First-principles data

1. Ta4W [I4/m]: DFT (r2SCAN) ε_1 at 633 nm 0.10
2. EuPtGe3 [I4mm]: DFT (r2SCAN) ε_1 at 633 nm 0.50